compound	space group	theory	result
MnPd₁₀	C2/m	r²SCAN	closest Mn–Pd contact distance 2.73 Å; nearest-neighbour Pd–Pd distance 2.74 Å
Ti₅Ir₆Cu	Immm	r²SCAN	closest Ti–Ir contact distance 2.60 Å; closest Ir–Cu contact distance 2.74 Å
Sc₈Ge₃PSe₄	R3̄m	r²SCAN	closest Sc–P contact distance 2.67 Å; closest Sc–Ge contact distance 2.68 Å; closest Sc–Se contact distance 2.79 Å
RbCuMgTe₂	Cmme	r²SCAN+rVV10	closest Cu–Te contact distance 2.43 Å; closest Mg–Te contact distance 2.82 Å; closest Rb–Te contact distance 3.76 Å
SmBiO₄	C2/c	r²SCAN	closest Bi–O contact distance 2.02 Å; closest Sm–O contact distance 2.34 Å
C₃₄H₂₈N₆O₂	P1̄	r²SCAN+rVV10	closest C–H contact distance 1.08 Å; closest C–N contact distance 1.33 Å; closest C–O contact distance 1.35 Å
Sr₃Ac₂UP₆	C2/m	r²SCAN+rVV10	closest U–P contact distance 2.71 Å; closest Sr–P contact distance 3.05 Å; closest Ac–P contact distance 3.07 Å
Sr4AgGa	P4/mmm	r²SCAN	closest Sr–Ga contact distance 3.36 Å; closest Sr–Ag contact distance 3.37 Å
IrIn₂	Fddd	r²SCAN	closest Ir–In contact distance 2.70 Å
CsPbAsCl₆	P312	r²SCAN+rVV10	closest As–Cl contact distance 2.51 Å; closest Pb–Cl contact distance 2.88 Å; closest Cs–Cl contact distance 3.42 Å
Ba₂Pd₆AlAs	R3̄m	r²SCAN	closest Pd–As contact distance 2.46 Å; closest Pd–Al contact distance 2.50 Å; closest Ba–Pd contact distance 3.29 Å
CaNiUS₃	Cmcm	r²SCAN	closest Ni–S contact distance 2.27 Å; closest U–S contact distance 2.74 Å; closest Ca–S contact distance 2.85 Å
Sc₂Rh₂Ga	Immm	r²SCAN	closest Rh–Ga contact distance 2.51 Å; closest Sc–Rh contact distance 2.71 Å
HfZrFe2Ir2Al2	P-4m2	r²SCAN	closest Fe–Al contact distance 2.66 Å; closest Hf–Fe contact distance 2.66 Å; closest Hf–Ir contact distance 2.66 Å; closest Ir–Al contact distance 2.66 Å; closest Zr–Fe contact distance 2.67 Å
CsSrPuCl₆	P3̄1c	r²SCAN+U	closest Pu–Cl contact distance 2.74 Å; closest Sr–Cl contact distance 2.90 Å; closest Cs–Cl contact distance 3.52 Å
Nb₄SnC₂Te	P6̄m2	r²SCAN	closest Nb–C contact distance 2.22 Å; closest Nb–Te contact distance 2.92 Å; closest Nb–Sn contact distance 2.99 Å
Pt₂FeGe	Fmmm	r²SCAN	closest Fe–Ge contact distance 2.48 Å; closest Pt–Ge contact distance 2.50 Å
NiRh₅Se₈	F4̄3m	r²SCAN	closest Ni–Se contact distance 2.31 Å; closest Rh–Se contact distance 2.37 Å
Yb₂Cu(SO₄)₂(TeO₃)₂	P1̄	r²SCAN+U	closest S–O contact distance 1.46 Å; closest Te–O contact distance 1.88 Å; closest Cu–O contact distance 1.96 Å; closest Yb–O contact distance 2.22 Å
CsLiPuBr₅	C2/c	r²SCAN+rVV10	closest Li–Br contact distance 2.51 Å; closest Pu–Br contact distance 2.86 Å; closest Cs–Br contact distance 3.49 Å
Pd3Zn2In2	C2/m	r²SCAN	closest Pd–Zn contact distance 2.58 Å; closest Pd–In contact distance 2.73 Å
Sc₄Pt₂AgGa	R3̄m	r²SCAN	closest Sc–Pt contact distance 2.86 Å; closest Sc–Ga contact distance 2.87 Å; closest Sc–Ag contact distance 2.88 Å
TiNiGa	P6₃/mmc	r²SCAN	closest Ni–Ga contact distance 2.41 Å; nearest-neighbour Ti–Ti distance 2.71 Å
MnRhZn2	Fm-3m	r²SCAN	closest Mn–Zn contact distance 2.61 Å; closest Rh–Zn contact distance 2.61 Å
Ba₇Mn(BO₃)₆	R3̄	r²SCAN+U	closest B–O contact distance 1.36 Å; closest Mn–O contact distance 1.94 Å; closest Ba–O contact distance 2.63 Å
Ba₂NiAsN	P4/mmm	r²SCAN	closest Ni–N contact distance 1.75 Å; closest Ba–N contact distance 2.93 Å; closest Ba–As contact distance 3.41 Å
C₆H₈N₂O	P2₁/c	r²SCAN+rVV10	closest H–O contact distance 0.99 Å; closest H–N contact distance 1.02 Å; closest C–H contact distance 1.08 Å; closest C–N contact distance 1.34 Å
Cs2PbF5	Immm	r²SCAN	closest Pb–F contact distance 2.23 Å; closest Cs–F contact distance 2.97 Å
AgBiMgTe₃	P2₁/m	r²SCAN+rVV10	nearest-neighbour Ag–Ag distance 2.73 Å; closest Ag–Te contact distance 2.76 Å; closest Mg–Te contact distance 2.77 Å; closest Bi–Te contact distance 2.99 Å
Ba₃Cr₂NbO₉	P3̄m1	r²SCAN+U	closest Cr–O contact distance 1.96 Å; closest Nb–O contact distance 2.00 Å; closest Ba–O contact distance 2.79 Å
ordered Sn₀.₇₅Ge₀.₂₅Se	Pmn2₁	r²SCAN+rVV10	closest Ge–Se contact distance 2.58 Å; closest Sn–Se contact distance 2.84 Å
Ac₂Pd₂Au	Cmmm	r²SCAN	nearest-neighbour Pd–Pd distance 2.80 Å; closest Pd–Au contact distance 2.86 Å; closest Ac–Pd contact distance 3.08 Å